First-principles data

amorphous Si₄₀C₄₄H₆₀ (SiC:H, [H] = 42 at.%), reaction Si-C + HCl → Si-Cl + H-C of one molecule with one Si-C bond, at one 1.95 Å bond picked as typical, with the attacked Si bonded to 1 H and 3 C, and the leaving C to 4 Si at angles of 108°, 109° and 110° to the bond, at the transition state | r2SCAN+rVV10 (remark: the glass is a bond-switching model; the highest of 2 saddles; a higher saddle may lie on the way) | imaginary frequency (rest of the glass fixed): 1134 cm-1 | distance of the departing carbon atom from the attacked silicon atom: 1.99 Å | internuclear distance r between the attacked silicon and the chlorine of the attacking molecule: 3.10 Å | d(Cl_molecule–H_transferred): 1.70 Å | leaving C–transferred H separation: 1.43 Å
(CH₃)₃CNH₂* → CH₃C(CH₂)(CH₃)NH₂* + H* on Rh(111) already carrying 6.0 × 10¹⁴ Cl adatoms/cm², supercell area of 1.01 nm² | harmonic transition-state theory on RPBE//rev-vdW-DF2 (remark: the barrier may be too high, as the path starts above the reactants' lowest state; any barrier to entering the layer is left out; may be too fast, as any rise to the separated fragments isn't counted) | log10(reaction probability per collision from the gas) at 300 °C, site blocking by the layer ignored: -16.1
a-In–Ga–Zn–O with cation ratio In:Ga:Zn = 2:1:3, In atom (neighbours O at 2.07, 2.14, 2.14, 2.20, 2.23 and 2.62 Å; nearest metal Zn at 2.86 Å; 2.53 Å from the defect) at interstitial H (charge +1; as a hydroxyl; nearest metals Zn at 2.4 Å, In at 2.5 Å, Zn at 2.7 Å, In at 2.7 Å and Ga at 3.0 Å) | HSE06 ΔSCF on r2SCAN geometries (remark: not checked against measurements; a learned potential made the glass; includes a lasting rearrangement of the glass; without the cell's charged background, about 0.2 eV higher per unit of positive charge) | In 3d core-level shift (CLS) from the mean In binding energy in the pristine film: 0.25 eV
an O vacancy in amorphous In-Ga-Zn oxide (In:Ga:Zn = 5:1:6), 162-atom sample no. 2 | DD-PBE0 + transition-state theory with r2SCAN prefactors (remark: a learned potential made the glass; not checked against measurements; corrected for the glass's own relaxation) | common logarithm of the pre-exponential diffusion constant D₀ in cm² s⁻¹, charge state +2, 100 to 400 °C: -0.1
α-Ga2O3 (R-3c) with Cl on 4.17% of the O sites (2.6×10²¹ cm⁻³), periodic array of neutral dopants, at the undoped r2SCAN lattice, no spin-orbit coupling | TASK on r2SCAN geometries (remark: the same calculation in HSE06 missed its lab check) | Fermi level relative to the valence band maximum: 6.263 eV | electron conductivity effective mass: 0.562 m0 | Drude plasma frequency: 2.52 eV
m-HfO₂, Cuᵢ-Y_Hf pair, charge +1, spin 1/2, about C1 symmetry, nucleus: Hf with 7 O at 2.05 to 2.23 Å and 1 Cu at 2.55 Å, 2.55 Å from the atom with the most spin | HSE06 (remark: hardly checked against measurements for such a metal; the isotropic part lacks core polarization) | hafnium-177 hyperfine interaction tensor eigenvalue closest to zero: -5.20 MHz | ¹⁷⁷Hf A-tensor eigenvalue of intermediate magnitude: -5.56 MHz | ¹⁷⁷Hf A-tensor eigenvalue of largest magnitude: -6.28 MHz
α-GaN, Cd_Ga-Cd_Ga pair, charge -1, spin 1/2, about Cs symmetry, nucleus: Ga with 4 N at 1.92 to 1.96 Å, 5.04 Å from the atom with the most spin, mean of 2 alike | DD-PBE0 on HSE06 geometries | ⁶⁹Ga quadrupole coupling constant: -6.66 MHz | Voronoi spin population of the atom: 0.001 electrons
supported Ru_6 cluster on a single layer of MoTe₂, not reacted with the substrate | PBEsol (remark: the same calculation in r2SCAN+rVV10 missed its lab check; rests on an intact structure that is metastable against reacting with the surface; its magnetic state differs between methods; the flat form isn't level) | energy of the heaped or upright form relative to the flat-lying form: -0.93 eV
rutile TiO₂, Mg_Ti | DD-RSH-CAM | (0/−2) level relative to the valence band maximum: 0.94 eV
2D heterojunction of monolayer SnS₂ and polar α-In₂Se₃-structured monolayer Ga₂S₃, 1x1 on 1x1, misfit strain in the polar layer, its P away from SnS₂, 6-coordinate side at the interface | optB86b-vdW (remark: not checked against measurements; this method probably binds layers somewhat too strongly) | interlayer binding energy per unit area: 20.29 meV/Å^2
a single Mg adatom on Si(111), with one H on each top Si atom | PBEsol (remark: the same calculation in r2SCAN+rVV10 missed its lab check on barriers) | Ea for hopping along the fast-diffusion direction: 0.028 eV
bare bixbyite Y2O3(111), reaction Y* + 3 HCl(g) + DME(g) → Y vacancy holding 3 H + YCl3(DME)(g) (DME = 1,2-dimethoxyethane) at a top Y atom (originally bonded to 5 O), 1.94 nm² cell | RPBE//r2SCAN+rVV10 (remark: not checked against measurements) | overall reaction energy per removed atom: -1.99 eV
wurtzite AlN in P6₃mc, v_Al-Si_Al pair, charge -2, C1 symmetry, local vibrational mode: the only one, mainly a stretch of N-Si | r2SCAN | harmonic vibrational frequency shift on substituting ³⁰Si for the defect's ²⁸Si: -6.9 cm-1 | harmonic ¹⁴N → ¹⁵N isotope shift for an N atom 1.68 Å from the defect Si atom: -22.2 cm-1
VSi₂ in P6₂22, interstitial fluorine (Fᵢ) diffusion | r2SCAN+rVV10 on rescaled r2SCAN geometries (remark: not checked against measurements; reaching this path from the most stable site may cost more) | [001] migration barrier ΔE_mig without zero-point vibrational energy (ZPVE): 0.54 eV | diffusion barrier along [001] with r2SCAN zero-point correction: 0.52 eV
amorphous In-Zn oxide (In:Zn = 1:1), O atom (neighbours Zn at 1.91 Å (which has 4 O), Zn at 2.00 Å (4 O), Zn at 2.01 Å (4 O), In at 2.13 Å (4 O); 2.89 Å from the defect) at an O vacancy (charge 0; the missing O was bonded to 1 In and 2 Zn; nearest metals Zn at 1.4 Å, Zn at 1.7 Å, In at 1.9 Å, Zn at 3.4 Å and Zn at 3.5 Å), 1 eV broadening, energy scale calibrated to ZnO's measured peak | LAK with a full core hole on r2SCAN geometries (remark: not checked against measurements; a learned potential made the glass) | σ_peak (O K-edge absorption, 1st of 2 peaks): 1.01 Mb | X-ray absorption cross-section σ at the 2nd of 2 O K-edge peaks: 0.96 Mb
HfSiO4 in I41/amd, Ti on Hf's site next to a vacancy of O, charge +1, spin 1/2, about Cs symmetry | r2SCAN on HSE06 geometries | summed spin population Σρ(Hf): 0.02 electrons | summed spin population Σρ(O): 0.07 electrons | summed spin population Σρ(Si): 0.01 electrons | summed spin population Σρ(Ti): 0.90 electrons